DFT results

Zn5CdMg2O8 (space group Cm), under biaxial strain of +1% in the (001) plane, other dimensions fixed
functional: r²SCAN
hole mass (harmonic mean over directions): 0.855 m_e
energy relative to the unstrained cell: 2.125 meV/atom
mean in-plane stress, positive in tension: 2.838 GPa

Mo2W2Se3Te5 (space group P3m1), uniaxially strained by -1% along [0001]
functional: rev-vdW-DF2
remark: doubtful
hole mass (harmonic mean over directions): 0.726 m_e

Zn2SSe (space group P3m1)
functional: LDA
hole mass (harmonic mean over directions): 0.314 m_e

MgTiO3 (magnesium titanate) (space group R3m)
functional: GGA-PBEsol
hole mass (harmonic mean over directions): 1.458 m_e

TiHfSrBaO6 (space group Pmmm), -2% equibiaxial strain in (100)
functional: r²SCAN
remark: doubtful
hole mass (harmonic mean over directions): 1.253 m_e

Al2PAs (space group P-4m2), in the Ga2PAs lattice
functional: LDA
hole mass (harmonic mean over directions): 0.291 m_e

CsCl-type cesium bromide, under an applied pressure of 2 GPa
functional: r²SCAN
remark: doubtful
hole mass (harmonic mean over directions): 1.046 m_e

MoWTe4 (space group P-6m2)
functional: GLLB-SC
hole mass (harmonic mean over directions): 0.517 m_e